Crystal	System	Functional	Remark	Chemical shift of the silicon 2p3/2 binding energy relative to Si with 2 H and 2 I neighbours in SiH$_2$I$_2$ vapour, with the surface's pre-adsorption work function added [eV]	Initial-state Si 2p3/2 binding-energy shift vs. Si bound to 2 H and 2 I in SiH$_2$I$_2$(g), with the adsorbate-free surface's work function added [eV]	Final-state (screening) part of the Si 2p3/2 shift (relative to Si bonded to 2 H and 2 I in gaseous SiH2I2, after adding the adsorbate-free surface's work function) [eV]
bare CoSi$_2$(111) slab whose topmost trilayer is Si–Co–Si	Si atom (in SiH2; bonded to 2 H, and to Co and 2 Si of the surface) of reacted SiH2I2 (split into SiH2 (on Co and Si) and 2 × I (on Co and Si)), coverage 0.91 × 10¹⁴ cm⁻²	r2SCAN ΔSCF on r2SCAN+rVV10 geometries	not checked against measurements; other products may be lower	-3.31	-0.49	-2.82